Hf1 I6 Ru1 (P-31m), +1.5% biaxial (0001) strain at constant perpendicular cell length; DFT (LDA); lowest optical phonon frequency at Γ (imaginary shown as negative): -55.45 1/cm
Au2 Hg1 S3 Si1 Te1 (Cm), ε_biax = +0.75% in the (001) plane; DFT (PBEsol); lowest optical phonon frequency at Γ (imaginary shown as negative): 10.38 1/cm
AgBi2AsS2 (I-4m2), at 1 GPa; DFT (LDA); lowest optical phonon frequency at Γ (imaginary shown as negative): 15.89 1/cm
F6 Mn1 Zr1 (Fm-3m), same cell size and shape as MnTiF6; DFT (PBEsol); lowest optical phonon frequency at Γ (imaginary shown as negative): -127.1 1/cm
Cr1 F6 Y1 (Fm-3m), same cell size and shape as YTiF6; PET-OMat-S (machine-learned potential); lowest optical phonon frequency at Γ (imaginary shown as negative): 64.00 1/cm
A15 V3Sb (Pm-3n); AM05; lowest optical phonon frequency at Γ (imaginary shown as negative): 109.8 1/cm
Ga1 Li1 Se2 (I-42d); DFT (PBEsol); lowest optical phonon frequency at Γ (imaginary shown as negative): 66.54 1/cm; direction-averaged optical dielectric constant: 5.999; n_avg (long-wavelength limit, mean over directions): 2.449; birefringence Δn (n_e − n_o): 0.097
Ca3 Mg1 N1 (Pm-3m); HSE12+SOC; lowest optical phonon frequency at Γ (imaginary shown as negative): 163.9 1/cm
ordered LuNiGe0.5Si0.5 (P-6m2); PET-OMat-S (machine-learned potential); lowest optical phonon frequency at Γ (imaginary shown as negative): -64.72 1/cm
Ag1 Ru1 Sn1 Zn1 (F-43m), same cell size and shape as RuRhZnSn; HSEsol (remark: doubtful: differences from other cells or methods may come from unequal k-meshes, smearings or other settings); lowest optical phonon frequency at Γ (imaginary shown as negative): 152.3 1/cm
Ag1 In1 Se4 Si1 (I-4); DFT (PBEsol); lowest optical phonon frequency at Γ (imaginary shown as negative): 47.23 1/cm
Cu1 K4 Rb1 Sb2 (R-3m); hybrid DFT (HSE06); lowest optical phonon frequency at Γ (imaginary shown as negative): 37.87 1/cm
Mn3HgSe2Te2 (P3m1); DFT (r2SCAN) (remark: not the ground state); lowest optical phonon frequency at Γ (imaginary shown as negative): 21.66 1/cm
Ba3 La1 O4 (I4/mmm); DFT (PBEsol); lowest optical phonon frequency at Γ (imaginary shown as negative): -59.55 1/cm
ordered Sn0.2Si0.8 (I-4m2); DFT (PBEsol); lowest optical phonon frequency at Γ (imaginary shown as negative): 58.15 1/cm
Be3Zn2SeTe4 (R3m), -1.5% uniaxial strain along [11-20]; DFT (PBEsol); lowest optical phonon frequency at Γ (imaginary shown as negative): 36.82 1/cm
Ga1 P1 Pt5 (P4/mmm), -4.5% [110] uniaxial strain, lateral dimensions fixed; SevenNet-l3i5 (machine-learned potential); lowest optical phonon frequency at Γ (imaginary shown as negative): 56.04 1/cm
C1 Ge6 Si1 (R3m), +1% [0001] uniaxial strain, lateral dimensions fixed; MACE-MPA-0 (machine-learned potential); lowest optical phonon frequency at Γ (imaginary shown as negative): 48.67 1/cm
Bi2 Cr3 (R-3m); DFT (PBEsol); lowest optical phonon frequency at Γ (imaginary shown as negative): 71.94 1/cm
Fe1 Hf4 Ni1 (P4/mmm), same cell size and shape as Ti4FeNi; hybrid DFT (HSE06); lowest optical phonon frequency at Γ (imaginary shown as negative): 74.81 1/cm
C1 Nb1 Si1 Zr1 (P-3m1); PET-MAD-S 1.6 (machine-learned potential); lowest optical phonon frequency at Γ (imaginary shown as negative): 99.84 1/cm
ordered CsSr0.5Ca0.5H3 (Fm-3m); hybrid DFT (HSE06); lowest optical phonon frequency at Γ (imaginary shown as negative): 54.72 1/cm
O1 Sr1 (P63mc), same cell size and shape as BaO; DFT (PBEsol); lowest optical phonon frequency at Γ (imaginary shown as negative): 61.46 1/cm; direction-averaged optical dielectric constant: 3.470; n_avg (long-wavelength limit, mean over directions): 1.863; birefringence Δn (n_e − n_o): 0.082; vs experimental value: unstrained O1 Sr1 (Fm-3m): refractive index 1.87 (average index); unstrained O1 Sr1 (rocksalt, Fm-3m): electronic permittivity 3.46
Au2 Rh1 Ru1 (I-4m2); HSE12s; lowest optical phonon frequency at Γ (imaginary shown as negative): 127.8 1/cm